Calculated properties

## non-crystalline InGaZnO₄ formed by cooling at 270 kelvin per picosecond, Zn atom (bonded to 4 O; 3.09 Å from the defect) at an O vacancy holding two H (charge 0; as two H on metals; the missing O was bonded to 3 Zn; nearest metals Zn at 1.6 Å, Zn at 2.1 Å, Zn at 2.3 Å, Zn at 3.1 Å and In at 3.7 Å)
LAK on r²SCAN geometries results
remark: such values missed their lab check; a learned potential made the glass
C_Q (e²qQ/h) of ⁶⁷Zn: 17.4 MHz